Formula; Case; Theory; Remark; Result
reaction Ir(hfac)(CO)2* → Ir(CO)2* + hfac* on Ir(211) precovered with 7.7 CO per nm²; 1.82 nm² cell, hfac: hexafluoroacetylacetonate; harmonic transition-state theory on rev-vdW-DF2; "this method missed its lab check on clean surfaces' barriers; it may split as it lands; only an estimate, as no saddle converged; may be too fast, as any rise to the separated fragments isn't counted"; "decadic logarithm of the forward rate coefficient in s⁻¹ at 200 °C 9.0; decadic logarithm of the forward rate coefficient in s⁻¹ at 300 °C 9.8; decadic logarithm of the forward rate coefficient in s⁻¹ at 400 °C 10.3"
N2O* dissociation to NO* + N* on CH2CHCH2/Rh(111) with 3.0 CH2CHCH2 species/nm²; slab cell with a surface area of 1.01 nm²; harmonic transition-state theory on r2SCAN+rVV10//rev-vdW-DF2; "the same calculation in rev-vdW-DF2 missed its lab check on clean surfaces' barriers; the slab's lower magnetic state isn't used"; "decadic logarithm of the forward rate coefficient in s⁻¹ at 200 °C 10.7; decadic logarithm of the forward rate coefficient in s⁻¹ at 300 °C 11.0; decadic logarithm of the forward rate coefficient in s⁻¹ at 400 °C 11.2; log10(k_rev/s⁻¹) at 300 °C, per site at unit coverages -5.6; log10 γ (reaction probability per gas-phase collision with the surface, no blocking by the layer, 300 °C) 0.0"